Simulation summary

## methylated amorphous SiO$_2$ as a model for SiOCH, with 2.8 Si–CH$_3$ nm⁻² and 1.4 OH nm⁻², reaction O-[C4H12NSi]* + Ru(acac)3 → O-Ru(acac)2* + [C4H12NSi]acac (Ru(acac)3 = tris(acetylacetonato)ruthenium) at a full inhibitor layer of bis(dimethylamino)dimethylsilane (bound by SiMe2(NMe2)2 + H* → SiC4H12N* + C2H7N; 0.7 per nm²), surface cell area 1.45 nm²
r2SCAN+rVV10 results
remark: not checked against measurements; one patch of a glass that a learned potential made; the slab may have a lower form
adsorbed-product state energy with respect to the isolated reactants: 0.10 eV
reaction energy from the separated reactants to the separated products: 1.81 eV

## low-density amorphous structure of InGaZnO$_4$ at 4.75 grams per cubic centimetre, Ga atom (bonded to 4 O; 2.32 Å from the defect) at interstitial H (charge -1; as a hydroxyl; nearest metals Zn at 2.3 Å, Ga at 2.3 Å, In at 2.6 Å, In at 2.8 Å and In at 2.8 Å)
HSE06 on r2SCAN geometries results
remark: such values missed their lab check; a learned potential made the glass; it may ionize in a larger cell; metals trap two of the electrons, and in HSE06 such forms are almost never as stable as charge +1; includes a lasting rearrangement of the glass
C_Q(⁷¹Ga): 13.2 MHz

## adsorbate-free Mo(110), surface Mo atom (bonded to H and 10 Mo, and to Hf of the adsorbate; 0.1 Å above the adsorbate-free surface's top heavy atom) beside reacted HfCp2Me2 (split into C11H13Hf (on Mo) and CH3 (on Mo)), areal coverage of 0.89 per square nanometer
r2SCAN ΔSCF on r2SCAN+rVV10 geometries results
remark: its lab check passed, but had no case like this; other products may be lower
Mo 3d5/2 binding energy (referenced to the Fermi level, calibrated to one measured line): 227.82 eV
Mo 3d5/2 chemical shift referenced to the substrate's own Mo 3d5/2 line: -0.08 eV
initial-state term of ΔE$_B$(Mo 3d5/2) relative to the substrate line: 0.04 eV
core-hole screening contribution to the Mo 3d5/2 BE shift relative to the substrate signal: -0.12 eV

## unsupported (001) nanosheet comprising 6 cationic layers of t-HfO$_2$ (P42/nmc), Miller indices refer to a 3.6 × 3.6 × 5.2 Å cell, 1 O per 25 Å² cell on each surface replaced by 2 Cl each
r2SCAN+rVV10 results
remark: not checked against measurements; the film left that phase as it relaxed, and what it became depends on the search
relaxation of the metal-layer spacing d_1,2 compared with the bulk crystal (first layer on the side with the higher vacuum energy level): 4.5 %
relaxation of the metal-layer spacing d_2,3 compared with the bulk crystal (first layer on the side with the higher vacuum energy level): 2.7 %
relaxation of the metal-layer spacing d_3,4 compared with the bulk crystal (first layer on the side with the higher vacuum energy level): 1.8 %
relaxation of the metal-layer spacing d_4,5 compared with the bulk crystal (first layer on the side with the higher vacuum energy level): 0.3 %
relaxation of the metal-layer spacing d_5,6 compared with the bulk crystal (first layer on the side with the higher vacuum energy level): -5.4 %

## bare Si(100) slab with p(2×2) dimer buckling, etch step PF3(g) → F (on 1 Si) + PF2 (on 1 Si) (PF3 breaking its P-F bond), cell area 1.18 nm²
r2SCAN+rVV10 results
remark: its k-points omit Γ, so the gap may be too wide
highest occupied level of the slab relative to the vacuum level before reaction: -5.35 eV
slab LUMO energy vs. vacuum before the reaction step: -4.91 eV

## CH$_3$C(C)CH adsorbate on Ru(0001)
rev-vdW-DF2 results
remark: this method missed its lab check
ΔE$_f$ [CH$_4$(g)/H$_2$(g) reference]: 2.90 eV